orthorhombic chlorogermane (Cmc2_1) (at 4 GPa) was studied in r2SCAN+D3(BJ), where its lowest optical phonon at the zone centre (negative if imaginary) equals 62.49 cm⁻¹.
hexagonal Ti3Ir2CoAl3 (P-62m) was studied in MACE-MPA-0 (machine-learned potential), where its formation energy equals -0.77 eV per atom.